Computed values

BiNi2GaO6 (R3) | r2SCAN | bulk modulus B: 168 GPa
Fe6Al2PN (C2/m, no. 12) | PET-OMat-S (machine-learned potential) | bulk modulus B: 143 GPa